Computed values

We ran r2SCAN+U on Mg2NiWO6 [R3] and found that its distance between the nearest tungsten and oxygen atoms is 1.88 Å, its distance between the nearest magnesium and oxygen atoms is 2.00 Å and its distance between the nearest nickel and oxygen atoms is 2.02 Å.
When CsZnAlAs$_2$ [Cmme] is calculated with r2SCAN+rVV10, the Zn quadrupolar coupling magnitude is 53.8 MHz, the maximum zinc nuclear quadrupole resonance (NQR) frequency is 16.1 MHz, the aluminum electric field gradient (V$_{zz}$) is 0.67 ×10²¹ V/m², the EFG asymmetry parameter η at the Al site is 0.37, the Al quadrupolar coupling magnitude is 2.38 MHz and the maximum aluminum nuclear quadrupole resonance (NQR) frequency is 0.696 MHz.
We ran r²SCAN on SrSiF [R-3m] and found that its volume per atom is 20.7 Å³ per atom.
We ran r²SCAN on BaGaB4O8(OH)·H2O [C2/c] and found that its distance between the nearest hydrogen and oxygen atoms is 0.97 Å, its distance between the nearest boron and oxygen atoms is 1.35 Å, its distance between the nearest gallium and oxygen atoms is 1.86 Å and its distance between the nearest barium and oxygen atoms is 2.65 Å.
We ran r²SCAN on Pt5InBi [P4/mmm] and found that its Fermi-level DOS including spin-orbit effects is 0.28 per eV per atom.
When Ca2Ni3AgSb4 [P-4m2] is calculated with r²SCAN, the average atomic basin volume of calcium from Bader analysis is 14.6 Å^3, the average atomic basin volume of nickel from Bader analysis is 16.6 Å^3, the average atomic basin volume of silver from Bader analysis is 20.8 Å^3 and the average atomic basin volume of antimony from Bader analysis is 27.2 Å^3.
We ran r²SCAN on La$_2$PdAu$_3$Sn$_4$ [P$\bar{4}$m2] and found that its 5d-projected local density of states at the Fermi level per eV per lanthanum atom is 0.70, its 4f-projected local density of states at the Fermi level per eV per lanthanum atom is 0.12, its 4d-projected local density of states at the Fermi level per eV per palladium atom is 0.26, its 5d-projected local density of states at the Fermi level per eV per gold atom is 0.10, its 5s-projected local density of states at the Fermi level per eV per tin atom is 0.062 and its 5p-projected local density of states at the Fermi level per eV per tin atom is 0.37.
We ran r2SCAN+rVV10 on Ag$_2$CdGeTe$_2$Se$_2$ [C2] and found that its elastic constant C$_{44}$ is 18.8 GPa, its elastic constant C$_{55}$ is 12.3 GPa, its elastic constant C$_{66}$ is 19.3 GPa, its elastic constant C$_{15}$ is -2.7 GPa, its elastic constant C$_{25}$ is 1.5 GPa and its elastic constant C$_{35}$ is 7.2 GPa.
When Cu5Au [Cm] is calculated with r²SCAN, the volume per atom is 12.6 Å³ per atom.
We ran r²SCAN on Ni4IrPt5 [P4/mmm] and found that its net magnetic moment μ is 0.50 μB per atom.
We ran r²SCAN on Hf$_3$Ga$_2$Al$_2$ [Immm] and found that its shortest Ga–Ga distance is 2.43 Å, its distance between the nearest gallium and aluminum atoms is 2.53 Å, its distance between the nearest hafnium and aluminum atoms is 2.86 Å and its distance between the nearest hafnium and gallium atoms is 2.89 Å.
We ran r²SCAN on Hf$_2$MnIr [Fm$\bar{3}$m] and found that its distance between the nearest hafnium and iridium atoms is 2.78 Å and its distance between the nearest hafnium and manganese atoms is 2.78 Å.
When Sr2CaPt4Zn3 [P-4m2] is calculated with r²SCAN, the Ca quadrupolar coupling magnitude is 1.90 MHz and the maximum calcium nuclear quadrupole resonance (NQR) frequency is 0.407 MHz.
When Ba3SrAu [Pm-3m] is calculated with r²SCAN, the E$_f$ is -0.33 eV atom⁻¹.
We ran r²SCAN on Co4Ni3 [P63/m] and found that its unscreened plasma frequency is 5.93 eV, its root-mean-square Fermi velocity is 4.42 ×10⁵ m/s, its ρ$_{0λ}$ product is 10.0 ×10⁻¹⁶ Ω m², its minimum plasma frequency is 5.88 eV, its max. plasma freq. is 5.96 eV and its resistivity scaling figure of merit ρλ for the best axis is 9.87 ×10⁻¹⁶ Ω m².
When Rb$_2$Np$_3$IrO$_{12}$ [R$\bar{3}$m] is calculated with r²SCAN, the calculated energy gap is 0.00 eV.